Compound, Space group, Functional, Birefringence, Refractive index, measured
triclinic Ag₂Te₄O₁₁, P1̄, "r²SCAN, of the electrons alone, at long wavelengths", 0.148, 2.293, -
fresnoite (Ba₂TiSi₂O₈), -, "r²SCAN, of the electrons alone, at long wavelengths", 0.030, 1.778, "size of the birefringence = 0.01 (fresnoite, single crystal, at 589 nm, synthetic), refractive index = 1.775 (fresnoite)"
alpha-quartz-type BAsO₄, -, "r²SCAN, of the electrons alone, at long wavelengths", 0.036, 1.752, "BAsO4 (tetragonal, I-4): refractive index = 1.68 (at 589 nm)"
tetragonal LaVO4, I41/amd, "r²SCAN, of the electrons alone, at long wavelengths", 0.206, 1.978, -
trigonal GaSiO₃, P3̄1m, "r²SCAN, of the electrons alone, at long wavelengths", 0.068, 1.817, -
monoclinic Ba₂LaTaO₆, C2/m, "HSE06, of the electrons alone, at long wavelengths", 0.016, 2.020, -
tetragonal GaTiTaO₆, P4₂nm, "HSE06, of the electrons alone, at long wavelengths", 0.138, 2.225, -
orthorhombic CrO₃, Ama2, "r²SCAN, of the electrons alone, at long wavelengths", 0.470, 1.934, "CrO3 (Ama2): refractive index = 1.874 (film, at 564 nm)"
zircon-type ScVO₄, I4₁/amd, "r²SCAN, of the electrons alone, at long wavelengths", 0.187, 2.160, -
La2TiO5, Pnma, "HSE06, of the electrons alone, at long wavelengths", 0.032, 1.984, -
monoclinic Sn₃O₄, P2₁/c, "r²SCAN, of the electrons alone, at long wavelengths", 0.132, 2.369, -
monoclinic LaY₇O₁₂, C2/c, "HSE06, of the electrons alone, at long wavelengths", 0.002, 1.894, -